PdK2C2 (P-3m1), at a temperature of 300 K by DFT (r2SCAN) => median free path (heat carriers) 15 nm, median lifetime (heat carriers) 5.0 ps
K2Ni(CO3)2·4H2O (P2_1/c), at a temperature of 300 K by r2SCAN+U+rVV10 => median free path (heat carriers) 8.9 nm, median lifetime (heat carriers) 4.7 ps
In2(CN2)3 (R-3c), at 300 K by DFT (r2SCAN) => median free path (heat carriers) 59 nm, median speed (heat carriers) 2.7 km/s, median lifetime (heat carriers) 16 ps
bradleyite (Na3MgCO7P), at a temperature of 300 K by DFT (r2SCAN) => median free path (heat carriers) 11 nm, median lifetime (heat carriers) 2.8 ps
Ce2CN4 (P-3m1), at a temperature of 300 K by DFT (r2SCAN) => median free path (heat carriers) 34 nm, median lifetime (heat carriers) 11 ps
BC8 Si, at a temperature of 300 K by DFT (r2SCAN) => median free path (heat carriers) 200 nm, median lifetime (heat carriers) 47 ps
moganite-type AlPO4 (P2/c), at a temperature of 300 K by DFT (r2SCAN) => median free path (heat carriers) 29 nm, median speed (heat carriers) 2.9 km/s, median lifetime (heat carriers) 9.3 ps
low-temperature libethenite (Cu2PO5H), at a temperature of 300 K by DFT (r2SCAN) => median free path (heat carriers) 3.3 nm, median lifetime (heat carriers) 1.6 ps
NaHF2 (R-3m), at a temperature of 300 K by DFT (r2SCAN) => median free path (heat carriers) 12 nm, median lifetime (heat carriers) 4.1 ps
FeMg2Na2H8 (Pbam), at a temperature of 300 K by DFT (r2SCAN) => median free path (heat carriers) 26 nm, median lifetime (heat carriers) 7.3 ps
NASICON-type CdZr4P6O24, at a temperature of 300 K by DFT (r2SCAN) => median free path (heat carriers) 4.4 nm
Cu7YO12 (Im-3), at a temperature of 600 K by DFT (r2SCAN) => median free path (heat carriers) 32 nm, median speed (heat carriers) 3.8 km/s, median lifetime (heat carriers) 7.3 ps
PbCsPO4 (Pnma), at a temperature of 300 K by DFT (r2SCAN) => median free path (heat carriers) 4.8 nm
CoCN2 (P6_3/mmc), at a temperature of 300 K by DFT (r2SCAN) => median free path (heat carriers) 18 nm, median speed (heat carriers) 3.2 km/s, median lifetime (heat carriers) 4.6 ps
LiH2C5O4 (P-1), at a temperature of 300 K by DFT (r2SCAN) => median free path (heat carriers) 12 nm, median lifetime (heat carriers) 4.5 ps
monoclinic BaSi2O5, at a temperature of 300 K by DFT (r2SCAN) => median free path (heat carriers) 2.0 nm, median lifetime (heat carriers) 1.1 ps
CuFe2As2O10H2 (P-1), at a temperature of 300 K by r2SCAN+U => median free path (heat carriers) 38 nm, median lifetime (heat carriers) 11 ps
ScK2Si4O10F (I4/m), at a temperature of 300 K by DFT (r2SCAN) => median free path (heat carriers) 2.9 nm, median lifetime (heat carriers) 1.8 ps
Ca3Sc2Ge3O12 (Ia-3d), at 300 K by DFT (r2SCAN) => median free path (heat carriers) 52 nm, median speed (heat carriers) 3.9 km/s, median lifetime (heat carriers) 13 ps
CeH2CP2O6 (C2/m), at 600 K by r2SCAN+U => median free path (heat carriers) 14 nm
Sc2H3P3O9 (P6_3/m), at a temperature of 300 K by DFT (r2SCAN) => median free path (heat carriers) 24 nm, median lifetime (heat carriers) 7.6 ps
quadruple perovskite Mn4Cu3CaO12 (Im-3), at a temperature of 600 K by r2SCAN+U => median free path (heat carriers) 31 nm, median speed (heat carriers) 4.4 km/s, median lifetime (heat carriers) 6.8 ps
cuprorivaite (CuCaSi4O10), at a temperature of 300 K by DFT (r2SCAN) => median free path (heat carriers) 3.7 nm, median lifetime (heat carriers) 1.6 ps
alpha-Sr3P2O8 (R-3m), at a temperature of 300 K by DFT (r2SCAN) => median free path (heat carriers) 5.2 nm
SrHf4P6O24 (R-3), at a temperature of 300 K by DFT (r2SCAN) => median free path (heat carriers) 7.9 nm, median lifetime (heat carriers) 3.1 ps
Y2Sr3Ge3O12 garnet, at a temperature of 300 K by DFT (r2SCAN) => median free path (heat carriers) 50 nm, median speed (heat carriers) 3.1 km/s, median lifetime (heat carriers) 13 ps
KScH2As2O8 (C2/c), at 300 K by DFT (r2SCAN) => median free path (heat carriers) 2.0 nm, median lifetime (heat carriers) 1.3 ps
K2Ca(CO3)2 (R-3m), at 300 K by DFT (r2SCAN) => median free path (heat carriers) 7.1 nm, median lifetime (heat carriers) 2.8 ps
CrAg6SiO8 (I4_1/amd), at a temperature of 300 K by DFT (r2SCAN) => median free path (heat carriers) 9.9 nm
BaN (C2/m), at 300 K by r2SCAN+rVV10 => median free path (heat carriers) 17 nm, median lifetime (heat carriers) 9.0 ps
KCrS2O8 (P-3), at a temperature of 300 K by r2SCAN+U => median free path (heat carriers) 6.7 nm
MnCaP4O12 (C2/c), at a temperature of 300 K by r2SCAN+U => median free path (heat carriers) 3.0 nm, median lifetime (heat carriers) 1.9 ps